| Compound | Symmetry | System | Functional | Remark | Result | experiment |
|---|---|---|---|---|---|---|
| Ti2InS | R3m | - | r²SCAN | - | lattice constant a 3.363 Å; lattice constant c 21.66 Å | - |
| YZn3N3 | P63/mmc | P substituting for N (6-fold site), 1 in 18 | HSE06 | - | lattice constant a 3.432 Å; lattice constant c 17.40 Å; mean distance from the doped site to its 6 nearest neighbours 2.514 Å; change in volume per atom 2.648 % | - |
| rhombohedral Ta3W3Mo | R3m, no. 160 | Re on the Mo site (ReMo), 1 in 4 | r²SCAN | - | lattice constant a 4.535 Å; lattice constant c 19.50 Å; mean distance from the doped site to its 14 nearest neighbours 2.961 Å; change in volume per atom -0.244 % | - |
| hexagonal ZnTe | P6_422, no. 181 | Ge on the Zn site (GeZn), 1 in 12 | r²SCAN | - | lattice constant a 4.295 Å; lattice constant c 9.855 Å; mean distance from the doped site to its 4 nearest neighbours 2.883 Å; change in volume per atom 1.467 % | - |
| Zr3Ti3NbN7 | Cm | H substituting for N (site 1 of 7), 1 in 21 | r²SCAN | - | lattice constant a 10.35 Å; lattice constant b 3.130 Å; lattice constant c 9.388 Å; mean distance from the doped site to its 6 nearest neighbours 2.281 Å; change in volume per atom -0.022 % | - |
| orthorhombic Ba2TiSnO6 | Pmm2, no. 25 | H on the O site (HO) (site 2 of 5), 16.7% H | PBEsol | - | lattice constant a 4.105 Å; lattice constant b 8.107 Å; lattice constant c 4.140 Å; mean distance from the doped site to its 2 nearest neighbours 2.060 Å; change in volume per atom 3.096 % | - |
| CaRhZn | C2/m | Cd substituting for Zn, 1 in 12 | r²SCAN | - | lattice constant a 9.185 Å; lattice constant b 5.311 Å; lattice constant c 5.681 Å; mean distance from the doped site to its 6 nearest neighbours 2.735 Å; change in volume per atom 1.264 % | - |
| tetragonal Cr2AgSe4 | I4_1/amd, no. 141 | Pd on the Ag site (PdAg), 1 in 4 | PBEsol | - | lattice constant a 7.395 Å; lattice constant c 10.48 Å; mean distance from the doped site to its 4 nearest neighbours 2.442 Å; change in volume per atom -1.208 % | - |
| monoclinic Ba2SiTe4 | P2_1/m, no. 11 | - | r²SCAN | - | lattice constant a 7.605 Å; lattice constant b 7.677 Å; lattice constant c 9.672 Å; density 5.044 g/cm³; mean distance to the nearest neighbour 2.793 Å; β of the conventional cell 108.5 ° | density 5.2 g/cm³ (monoclinic, calculated from lattice parameters, X-ray) |
| orthorhombic Li2SrAsH | Cmcm, no. 63 | - | HSE06 | - | lattice constant a 4.229 Å; lattice constant b 11.11 Å; lattice constant c 7.304 Å; density 3.435 g/cm³; mean distance to the nearest neighbour 2.233 Å; shortest distance between two atoms 1.900 Å | - |
| rhombohedral KNa2Cu3P2 | R-3m, no. 166 | Pd on the Cu site (PdCu), 1 in 12 | r²SCAN | - | lattice constant a 5.259 Å; lattice constant c 19.53 Å; mean distance from the doped site to its 2 nearest neighbours 2.369 Å; change in volume per atom 0.211 % | - |
| cubic Nb2MoCo | Fm-3m, no. 225 | - | PBEsol | - | lattice constant a 6.239 Å | - |
| orthorhombic FeNi5B6 | Amm2, no. 38 | O on the B site (OB) (site 1 of 4), 1 in 18 | r²SCAN | - | lattice constant a 8.785 Å; lattice constant b 2.977 Å; lattice constant c 7.404 Å; mean distance from the doped site to its 2 nearest neighbours 1.477 Å; change in volume per atom 2.029 % | - |
| Sc6IrAg5 | Immm | - | r²SCAN | - | lattice constant a 4.761 Å; lattice constant b 6.797 Å; lattice constant c 14.32 Å | - |
| orthorhombic SnGeTe3 | Ima2, no. 46 | Bi on the Sn site (BiSn), 1 in 6 | PBEsol | - | lattice constant a 4.176 Å; lattice constant b 12.58 Å; lattice constant c 11.84 Å; mean distance from the doped site to its 6 nearest neighbours 3.122 Å; change in volume per atom 0.268 % | - |
| orthorhombic Hg3SSe2 | Cmc2_1, no. 36 | - | r²SCAN | - | lattice constant a 12.94 Å; lattice constant b 7.462 Å; lattice constant c 7.049 Å | - |
| tetragonal FeGa3 | P4_2/mnm, no. 136 | Mn on the Fe site (MnFe), 1 in 8 | PBEsol | - | lattice constant a 6.172 Å; lattice constant c 6.496 Å; mean distance from the doped site to its 9 nearest neighbours 2.440 Å; change in volume per atom 0.436 % | - |
| monoclinic Mn2Fe4Co3Ni3 | Pm, no. 6 | Zn on the Ni site (ZnNi) (site 2 of 3), 1 in 12 | PBEsol | doubtful | lattice constant a 4.928 Å; lattice constant b 2.464 Å; lattice constant c 10.76 Å; mean distance from the doped site to its 12 nearest neighbours 2.522 Å; change in volume per atom 0.968 % | - |
| Heusler TmPd2In | - | - | PBEsol | - | lattice constant a 6.669 Å | - |
| CdZn5S4Te2 | P3m1 | - | r²SCAN | - | lattice constant a 4.040 Å; lattice constant c 19.90 Å | - |
| Ti4MoIr3 | Fmmm | - | r²SCAN | doubtful: the k-mesh, or the interpolation on it, may be too coarse | lattice constant a 6.220 Å; lattice constant b 6.252 Å | - |
| monoclinic Y2SiMoO8 | C2, no. 5 | - | r²SCAN | - | lattice constant a 7.117 Å; lattice constant b 11.00 Å; lattice constant c 5.033 Å | - |
| orthorhombic CaPdO3 | Cmcm, no. 63 | - | HSE06 | - | lattice constant a 3.070 Å; lattice constant b 9.896 Å; lattice constant c 7.312 Å | - |
| trigonal Co5Ag3 | P3m1, no. 156 | Au on the Ag site (AuAg) (site 2 of 3), 8.33% Au | r²SCAN | - | lattice constant a 2.658 Å; lattice constant c 17.56 Å; mean distance from the doped site to its 12 nearest neighbours 2.777 Å; change in volume per atom 0.322 % | - |
| rhombohedral TiW | R3, no. 146 | Sc on the Ti site (ScTi) (12-fold site), 1 in 16 | r²SCAN | - | lattice constant a 7.184 Å; lattice constant c 8.798 Å; mean distance from the doped site to its 12 nearest neighbours 2.899 Å; change in volume per atom 0.729 % | - |
| tetragonal Y3Pt2Ni | P4/mmm, no. 123 | - | r²SCAN | - | lattice constant a 3.449 Å; lattice constant c 10.35 Å; density 9.655 g/cm³; mean distance to the nearest neighbour 2.978 Å; shortest distance between two atoms 2.954 Å | - |
| triclinic Ti13Ni2 | P-1, no. 2 | - | r²SCAN | - | lattice constant a 5.369 Å; lattice constant b 7.058 Å; lattice constant c 7.111 Å; density 5.063 g/cm³; mean distance to the nearest neighbour 2.576 Å; shortest distance between two atoms 2.452 Å | - |
| tetragonal LuVNO | P4/mmm, no. 123 | - | r²SCAN | - | lattice constant a 3.244 Å; lattice constant c 4.461 Å | - |
| Pb4SeTe3 | Pmmm | Ga substituting for Pb (site 2 of 3), 1 in 16 | r²SCAN | - | lattice constant a 4.520 Å; lattice constant b 6.451 Å; lattice constant c 9.067 Å; mean distance from the doped site to its 6 nearest neighbours 3.163 Å; change in volume per atom -1.576 % | - |
| tetragonal Sr2MgPd4Sb3 | P-4m2, no. 115 | - | r²SCAN | - | lattice constant a 4.591 Å; lattice constant c 10.83 Å | - |
| tetragonal Cu2CdSnTe4 | I-42m, no. 121 | Pt on the Cd site (PtCd), 1 in 4 | r²SCAN | - | lattice constant a 6.205 Å; lattice constant c 12.33 Å; mean distance from the doped site to its 4 nearest neighbours 2.611 Å; change in volume per atom -1.880 % | - |
| L21 ScCu2Ga | - | W on the Sc site (WSc), 1 in 8 | r²SCAN | - | lattice constant a 6.106 Å; mean distance from the doped site to its 8 nearest neighbours 2.568 Å; change in volume per atom -1.195 % | - |